DFT results

Formula & Case & Functional & Remark & Result \\
\hline
amorphous In-Ga-Zn-O (In:Ga:Zn = 2:2:1) & O atom (neighbours Ga at 1.88 Å (which has 4 O), In at 2.09 Å (5 O), In at 2.18 Å (6 O)), defect-free, quenched sample 1, 1 eV broadening, energy scale calibrated to ZnO's measured peak & LAK with a full core hole on r2SCAN geometries & not checked against measurements; a learned potential made the glass & peak cross-section of the O K-edge absorption (1st of 2 peaks) 1.01 Mb; peak cross-section of the O K-edge absorption (2nd of 2 peaks) 0.88 Mb \\
monoclinic HfO$_{2}$ with a ($\bar{1}$11) twin boundary & - & DFT (PBEsol) & not checked against measurements & work of separation 1.47 J/m² \\
reaction NbH3Cp2* → NbH3(Cp)* + (Cp)* on Si-terminated NbSi2(10-12) & - & harmonic transition-state theory on RPBE//rev-vdW-DF2 & - & log10 of the forward rate constant in s⁻¹ (200 °C) 5.1; log10 of the forward rate constant in s⁻¹ (300 °C) 6.3; log10 of the forward rate constant in s⁻¹ (400 °C) 7.2; log10 of the reaction probability per collision from the gas (300 °C) -10.3 \\
Ir_Ru defect 1.3 Å beneath the Al-terminated (100) surface of RuAl & - & BEEF-vdW on rescaled rev-vdW-DF2 geometries & the same calculation in rev-vdW-DF2 missed its lab check on pure metals; reference state: run without spin, though it may be magnetic & segregation energy (from the like site 4.3 Å deep, negative if this site is favored) 0.23 eV \\
the gas-phase reaction [AgMe]2 → 2 AgMe & - & PBE0-D3(BJ) & not checked against measurements & dissociation enthalpy at 298 K 74.1 kJ/mol; reaction entropy at 298 K and 1 bar 114 J/(mol K) \\
elementary step Mo(NH)(OH)* + H* → Mo(NH)* + H$_{2}$O* on β-Mo$_{2}$N(001) with mixed Mo/N termination & - & harmonic transition-state theory on RPBE//rev-vdW-DF2 & the program warned about an electronic state; probably too high; only an estimate, as no saddle converged & log10 of the backward rate constant in s⁻¹ (300 °C, per site at unit coverages) 9.3 \\
amorphous Al2O3 with 7.2 OH per nm² & reaction Mo(cht)(CO)3 → Mo(cht)(CO)2* + CO (Mo(cht)(CO)3 = tricarbonyl(cycloheptatriene)molybdenum) at a full inhibitor layer of acetylacetone (enol) (bound by Hacac + OH* → C5H7O2* + H2O; 3.6 per nm²), 1.11 nm² cell & ωB97M-V//r2SCAN+rVV10 & not checked against measurements; a surface atom is drawn up, over an unknown barrier; one patch of a glass that a learned potential made; the slab has a lower form & reaction energy (from the separated reactants to the adsorbed products) 1.10 eV; reaction energy (from the separated reactants to the separated products) 1.46 eV \\
ligand-exchange pathway from RuOF$_{4}$ + Si$_{2}$H$_{6}$ to RuH(O)F$_{3}$ + SiH$_{3}$SiH$_{2}$F in the gas phase & - & ωB97X-D3(BJ) & - & Si-F distance (new bond in the second product) 1.61 Å; Si-F Mayer bond order (new bond in the second product) 1.06; Hirshfeld charge on the Si at the reaction site in the second product 0.33 e \\
the intermediate in the aqueous cleavage of the Ga-As bond of Ga(OH)2(H2O)-AsH2 (a cluster model of GaAs) by water & 6 further explicit waters, in pure water, hydrolysis; at this point: with the bond whole and no new group other than water on the metal & B3LYP-D4/C-PCM & - & Ga-As distance (bond to the leaving group) 2.819 Å \\
amorphous TiO$_{2}$ surface with an OH density of 4.1 nm⁻² & dicarbonyl(methylcyclopentadienyl)(nitrosyl)molybdenum adsorbed, 1.46 nm² cell & transition-state theory on HSE06-D3(BJ)//r2SCAN+rVV10 & not checked against measurements; one patch of a glass that a learned potential made & Arrhenius activation energy of molecular desorption (250 °C) 1.09 eV; log10 of the rate constant of molecular desorption in s⁻¹ (150 °C) 5.2; log10 of the rate constant of molecular desorption in s⁻¹ (250 °C) 7.7; log10 of the rate constant of molecular desorption in s⁻¹ (350 °C) 9.3; log10 of the rate constant of molecular desorption in s⁻¹ (450 °C) 10.5 \\
the gas-phase ion-pair formation e⁻ + InBr2I → InBrI⁺ + Br⁻ + e⁻ & - & r2SCAN-D4//ωB97X-D3(BJ) & not checked against measurements & thermochemical threshold energy at 0 K 7.47 eV \\
gallium(III) nitride & missing nitrogen atom, charge 0, spin 1/2, about Cs symmetry, nucleus: Ga with 3 N at 1.94 to 2.00 Å, 2.96 Å from the atom with the most spin & HSE06 hybrid DFT & the isotropic part lacks core polarization & principal ⁶⁹Ga hyperfine value (smallest in size) 624 MHz; principal ⁶⁹Ga hyperfine value (middle in size) 625 MHz; principal ⁶⁹Ga hyperfine value (largest in size) 710 MHz \\
near-interface trivalent silicon (two Si back bonds, one O back bond), HfSiO$_{4}$ on Si(001) & 0.7 Å into the Si from interface 1, the upper (001) face of Si against HfSiO4, Fermi level at the VBM of Si, against H2 molecules & HISS & one site in one model; not checked against measurements & formation energy from the H-passivated site (charge +1) 0.86 eV; formation energy from the H-passivated site (charge 0) 1.36 eV; formation energy from the H-passivated site (charge -1) 2.75 eV \\
bare NiSi(010), in the setting Pnma, whose b is the shortest axis & Si atom (in H7NSi3; bonded to 2 H and N, and to Ni of the surface) of reacted trisilylamine (split into H7NSi3 (on Ni and Si), H (on Si) and H (on Ni)), coverage 0.89 per nm² & PBEsol ΔSCF on r2SCAN+rVV10 geometries & not checked against measurements; the thin slab distorts; the surface is metastable, as it has a lower form; other products may be lower & core-level Si 2p3/2 binding-energy shift (relative to Si bonded to 3 H and N in gaseous SiH3(NSi2H6), after adding the adsorbate-free surface's work function) -2.01 eV \\
gaseous LaOBr & name: bromooxolanthanum & PBE0-D3(BJ)//ωB97X-D3(BJ) & not checked against measurements & vertical ionization energy 8.85 eV; adiabatic ionization energy 8.85 eV; vertical electron affinity 1.04 eV; adiabatic electron affinity 1.06 eV; anion vertical detachment energy 1.15 eV \\
aqueous-phase Ge–Ge cleavage reaction of GeH(GeH$_{3}$)(OH)-GeH$_{3}$ (a cluster model for Ge) with F⁻ & 3 further explicit waters, etchant at 1 mol/L, direct path with no adduct & PBE0-D3(BJ)/SMD//B3LYP-D4 & this method missed its lab check; the change with temperature is unreliable; ωB97M-V's barriers for Ge and SiGe are far above those from measured etch rates & log10 of the Eyring rate per bond in s⁻¹ (80 °C, 1 mol/L of etchant) -7.0 \\
splitting of SiF$_{2}$CH$_{3}$* into CH$_{3}$* and SiF$_{2}$* on the TaSi$_{2}$(10$\bar{1}$2) surface with silicon as the outermost layer & - & harmonic transition-state theory on r2SCAN+rVV10//rev-vdW-DF2 & the same calculation in rev-vdW-DF2 missed its lab check on barriers & log10 of the forward rate constant in s⁻¹ (200 °C) 5.2; log10 of the forward rate constant in s⁻¹ (300 °C) 6.4; log10 of the forward rate constant in s⁻¹ (400 °C) 7.3; log10 of the backward rate constant in s⁻¹ (300 °C, per site at unit coverages) 7.6 \\
the gas-phase dissociative ionization e⁻ + YCl3(SMe2) → YCl2(SMe2)⁺ + Cl + 2 e⁻ & - & ωB97M-V//ωB97X-D3(BJ) & not checked against measurements & thermochemical threshold energy at 0 K 11.15 eV \\
heavily tellurium-doped germanium (Fd-3m, 3.12% of sites substituted, 1.4×10²¹ cm⁻³) & periodic array of neutral dopants, at the undoped r2SCAN lattice, no spin-orbit coupling, conduction band edge taken at L & r2SCAN meta-GGA & not checked against measurements & shift of the valence band edge on doping (aligned at the host's cores) -0.195 eV; spectral weight kept by the valence band edge 94 %; share of the valence band edge on Te 4.9 %; shift of the conduction band edge on doping (aligned at the host's cores) -0.183 eV; spectral weight kept by the conduction band edge 97 %; share of the conduction band edge on Te 3.7 % \\
OH/4H-SiC(0001) (1 ML, Si on-top sites) & band of the bend of OH bonded to Si (the higher in wavenumber of 2 such; one mode per cell), 1.0 nm² cell & DFT (PBEsol) & not checked against measurements; an idealized termination & infrared intensity (per cell, field normal to the surface) 390 km/mol \\
dissociation of gas-phase SnH$_{2}$Br⁺ into SnHBr⁺ and H & - & ωB97M-V//ωB97X-D3(BJ) & not checked against measurements & dissociation energy at 0 K 2.83 eV \\
ZrO$_{2}$:(Sr,Mo) in the polar Pca2₁ phase, on 6.25% and 6.25% of cation sites respectively & stress-free, one quasi-random Zr28Sr2Mo2O64 cell & r2SCAN+rVV10 & - & effective coordination number of O 3.2; mean bond length of O 2.123 Å \\
gas-phase reaction AlFI2 → AlI2 + F & - & r2SCAN+rVV10//PBE0-D3(BJ) & not checked against measurements & reaction enthalpy at 298 K 616.9 kJ/mol \\
gas-phase dissociative ionization e⁻ + NbMe5 → NbMe4⁺ + CH3 + 2 e⁻ & - & ωB97M-V//ωB97X-D3(BJ) & not checked against measurements & thermochemical threshold energy at 0 K 8.08 eV \\